DD-RSH-CAM+SOC predicts that C<sub>28</sub>H<sub>32</sub>CdO<sub>9</sub> (space group C2) (at 1.5 GPa) has a calculated lowest direct bandgap of 5.205 eV.
r2SCAN predicts that Hf2 Se7 Sr3 (space group I4/mmm) has a calculated lowest direct bandgap of 0.997 eV.
DD-r²SCANH predicts that Cd3 S4 Zn1 (space group P-43m) has a calculated lowest direct bandgap of 2.746 eV.
RS-DDH predicts that Ag1 Al1 Cl6 Fr1 K1 (space group F-43m) has a calculated lowest direct bandgap of 4.909 eV and a median photon energy hν for optical transitions of 12.38 eV.